Calculated properties

LAK on r2SCAN geometries run on amorphous InGaZnO4 (cooled at 3 K/ps), In atom (bonded to 6 O at 2.08 to 2.36 Å), defect-free, quenched sample 1 (remark: such values missed their lab check, which had only other elements; a learned potential made the glass; the sign means little, as η is near 1) finished: C_Q (e²qQ/h) of ¹¹⁵In = 238 MHz